r2SCAN with HSE06's shift gives Ge$_{0.15}$Sb$_{0.23}$S$_{0.62}$ glass (remark: a learned potential made the glass) a n at 1550 nm of 2.473. r²SCAN predicts that Co$_{0.53}$Ni$_{0.24}$Zr$_{0.18}$Al$_{0.05}$ glass (remark: a learned potential made the glass) has a mass density of 8.095 g/cm³, a mean coordination number of 12.3, an average bond length of 2.631 Å and a ΔE$_{f}$ of -0.108 eV atom⁻¹. r2SCAN with HSE06's shift predicts that Al$_{0.85}$Si$_{0.09}$Hf$_{0.06}$O$_{1.575}$ glass (remark: a learned potential made the glass) has a theoretical Tauc gap energy E$_{T}$ of 5.96 eV and a n at 633 nm of 1.694. r2SCAN+rVV10 gives HfAlO$_{x}$N$_{y}$ glass (Hf:Al = 86:14, O:N = 85:15) (remark: a learned potential made the glass) a mass density of 9.127 g/cm³, a Young modulus of 164 GPa, a cation coordination number (mean) of 6.09, an average bond length of 2.089 Å and a ΔE$_{f}$ of -3.34 eV atom⁻¹. r2SCAN with HSE06's shift predicts that HfSiO$_{x}$N$_{y}$ glass (Hf:Si = 72:28, O:N = 83:17) (remark: a learned potential made the glass) has a theoretical Tauc gap energy E$_{T}$ of 4.43 eV and a n at 633 nm of 2.065. HSE predicts that La$_{0.63}$Si$_{0.37}$O$_{1.685}$ glass (remark: a learned potential made the glass) has a theoretical E$_{g}$ including tail states of 5.41 eV. a learned potential gives Al$_{0.56}$Si$_{0.44}$O$_{1.72}$ glass a mass density of 2.541 g/cm³, an atom density of 75.70 atoms/nm³ and a mean coordination number (CN) of cations of 4.183. r2SCAN with HSE06's shift predicts that Nb$_{0.63}$Ta$_{0.29}$Ti$_{0.08}$O$_{2.46}$ glass (remark: a learned potential made the glass) has a theoretical Tauc gap energy E$_{T}$ of 4.22 eV and a n at 633 nm of 2.158.